DFT results

Formula & Case & Method & Remark & a$_{iso}$(¹¹⁹Sn) [MHz] & Axial component b of the tin-119 hyperfine tensor (A∥ = A$_{iso}$ + 2b) [MHz] \\
\hline
rutile tin dioxide & Ga–Ga complex ($\mathrm{Ga_{Sn}}$–$\mathrm{Ga_{Sn}}$), charge -1, spin 1/2, about Cs symmetry, nucleus: Sn with 6 O at 2.06 to 2.09 Å, 4.76 Å from the atom with the most spin, mean of 2 alike & PBEsol on HSE06 geometries & the isotropic part lacks core polarization & 26.5 & -0.40 \\
zinc-blende gallium arsenide & Sn incorporated on the As sublattice ($\mathrm{Sn_{As}}$), charge 0, spin 1/2, about C1 symmetry, nucleus: Sn with 4 Ga at 2.54 to 2.65 Å, part of the defect and with the most spin & r²SCAN on HSE06 geometries & probably depends on the cell's size; sensitive to the k-mesh; rough, as it's sensitive to the k-mesh; the isotropic part lacks core polarization & 228 & -206 \\
low quartz (silica) & Al–Sn complex ($\mathrm{Al_{Si}}$–$\mathrm{Sn_{Si}}$), charge +1, spin 1, about C1 symmetry, nucleus: Sn with 4 O at 1.87 to 2.05 Å, part of the defect, 2.05 Å from the atom with the most spin & r²SCAN on HSE06 geometries & HSE06, which gave the structure, may spread the hole too far; the isotropic part lacks core polarization & 95.7 & 4.35 \\
bixbyite yttria & Sn incorporated on the Y sublattice ($\mathrm{Sn_{Y}}$), charge 0, spin 1/2, on the Y site with 6 O at a mean 2.28 Å, about S6 symmetry, nucleus: Sn with 6 O at 2.27 to 2.28 Å, part of the defect and with the most spin & PBEsol on HSE06 geometries & this charge is never the stable one; the isotropic part lacks core polarization & -19996 & -5.29 \\